Calculated properties

| Compound | Space group | Case | Functional | Remark | Surface energy [J/m²] |
|---|---|---|---|---|---|
| (11-23) Mg4CdS5 surface | R3m, #160 | - | r²SCAN | may be polar | 0.77 |
| (01-13) Pr2N surface | P-3m1, #164 | - | r²SCAN | - | 0.85 |
| (101) CuInSnSe4 surface | I-4, #82 | - | r2SCAN+rVV10 | may be polar | 0.59 |
| Zr4BN3 | R-3m | (01-18) surface | r²SCAN | - | 1.49 |
| (001) Ag2HgSiSe4 surface | I-42m, #121 | - | r2SCAN+rVV10 | - | 0.34 |
| Tl3TaSe4 | I-43m | (110) surface | r²SCAN | - | 0.13 |
| PbLa2Te4 | I-42d | (110) surface | r²SCAN | - | 0.42 |
| (001) TlLaTe4 surface | P4/nbm, #125 | - | r2SCAN+rVV10 | may be polar | 0.45 |